Calculated properties

MgPbSnSe3(11-20) surface (space group P3m1), slab thickness = 4.1 Å by DFT (LDA) => ionisation energy 5.13 eV
SrZnBiSb (space group C2/m), neutral Zn vacancy, 32-atom cell by DFT (r2SCAN) => mean outward displacement of first-shell atoms from the defect site 0.016 Å, maximum host-atom displacement Δr_max 0.174 Å
In2PSb (space group P-3m1) by r2SCAN+SOC => electronic density of states near the Fermi level (within about 0.4 eV) 0.397 states/eV per atom
Pd8ON15 (space group P1), middle pair by GAM (remark: doubtful: it includes the strain energy of another functional's geometry) => pair association energy (negative favors association) -0.197 eV
BaMgAsF(100) surface (space group P4/nmm), slab thickness = 8.7 Å by hybrid DFT (HSE06) => nearest-neighbor distance averaged over all atoms 2.569 Å, extent of the slab's atomic coordinates along the surface normal 6.512 Å, shortest nearest-neighbor distance 2.497 Å
Hf4CuGaC2 (space group P-6m2), point defect Zn_Cu, substitution level 1/4 by DFT (PBEsol) => electronic density of states near the Fermi level (within about 0.4 eV) 0.496 states/eV per atom
MgHgSeTe (space group Pmm2) by hybrid DFT (HSE06) => computed largest spacing between adjacent energy levels near the Fermi level 1.196 eV, computed HOMO-LUMO energy gap ΔEHL 1.196 eV
Ba4SrZn5 (space group P4/mmm) by HSE12s => computed energy band gap 0.00 eV
Ca2RhPt3 (space group R-3m), point defect Au_Pt, substitution level 1/12 by hybrid DFT (HSE06) => electronic density of states near the Fermi level (within about 0.4 eV) 0.427 states/eV per atom
Ti5Ta (space group P-62m), point defect Mo_Ta, substitution level 1/6 by r2SCAN+SOC => electronic density of states near the Fermi level (within about 0.4 eV) 1.322 states/eV per atom
Nb2TiC3 (space group C2/m), neutral Ti-on-Nb antisite (site 2 of 3), 36-atom cell, from the pure elements by TM (remark: doubtful: it includes the strain energy of another functional's geometry) => E_form -0.57 eV
Rb2NbBr2I4 (space group C2/m) by PET-MAD-S 1.6 (machine-learned potential) => average volume per atom 38.7 Å3/atom
V3Al (space group P4/mmm) by DFT (PBEsol) => E_f -0.15 eV atom⁻¹
V5W2Cr (space group I4/mmm) by DFT (r2SCAN) => unit-cell edge length a 4.269 Å, cell length c 11.95 Å, crystallographic density Dx 10.29 g/cm^3, nearest-neighbor distance averaged over all atoms 2.587 Å, shortest nearest-neighbor distance 2.574 Å
hexagonal zinc selenide, point defect Fe_Zn, Fe doping level: 12.5% by DFT (LDA) => computed HOMO-LUMO energy gap ΔEHL 0.000 eV
Pd2AgCu5 (space group I4/mmm), point defect Vac_Pd^×, 32-atom supercell by HSE12 => electronic density of states near the Fermi level (within about 0.4 eV) 0.214 states/eV per atom
NbWS2Te2 (space group Cm), sheet, 2 layers by DFT (LDA) => electronic density of states near the Fermi level (within about 0.2 eV) 0.620 states/eV per atom
LiBa2AgP2 (space group P-6m2) by N12 (remark: doubtful: it includes the strain energy of another functional's geometry) => E_f -0.70 eV atom⁻¹
BaLaNiRuO6 (space group I-4), (100) surface, 8.3 Å film by r2SCAN+rVV10 => ionisation energy 5.34 eV
CoNiAl3 (space group P3m1) by DFT (r2SCAN) => average volume per atom 13.4 Å3/atom
CaRu2P2 (space group I4/mmm), point defect K_Ca, substitution level 1/5 by TM => electronic density of states near the Fermi level (within about 0.4 eV) 0.319 states/eV per atom
Ca2TiRh4As3 (space group P-4m2), point defect Rh_i^×, 30-atom supercell by DFT (PBEsol) => electronic density of states near the Fermi level (within about 0.4 eV) 0.556 states/eV per atom
PtVMoSe6, neutral Se vacancy (next to 2 Mo and 1 Pt) in a sheet, 27-atom cell, from the pure elements by hybrid DFT (HSE06) (remark: doubtful: it includes the strain energy of another functional's geometry) => E_form 1.40 eV
YNiP2(100) surface (space group I-4m2), slab thickness = 7.5 Å by DFT (LDA) => work function Φ 4.08 eV